Crystal & Space group & Case & Method & Result \\
\hline
chalcopyrite magnesium silicon arsenide & No. 122 & - & LDA & B$_0$ 65 GPa \\
Al$_2$GaYO$_6$ & No. 155 & +1% biaxial strain in the (0001) plane & SevenNet-l3i5 (machine-learned potential) & strain energy per atom 2.530 meV/atom; ⟨σ$_∥$⟩ (tension positive) 3.763 GPa \\
SnTiTe$_4$ & No. 156 & - & LDA+SOC & near-Fermi-level density of states (DOS, window half-width ≈ 0.2 eV) 0.694 states/eV per atom \\
TiAl$_2$SrO$_6$ & No. 123 & - & LDA & electron effective mass m* 0.87 m_0 \\
zinc-blende gallium bismuthide & - & - & LDA & theoretical density 7.518 g/cm³; average nearest-neighbor distance 2.714 Å; unit-cell edge length a 6.268 Å; ⟨d⟩ from the Bi site to its 4 NNs 2.714 Å \\
tin monosulfide (SnS) & - & freestanding sheet & PBE+SOC & theoretical smallest valence-to-conduction band gap at the same k-point 1.535 eV \\
VTaTe$_8$ & No. 89 & - & PBE & atomic volume 29.8 Å3/atom \\
CuAg$_2$Sb & No. 156 & at 2.5 GPa & r2SCAN & atomic volume 18.1 Å3/atom \\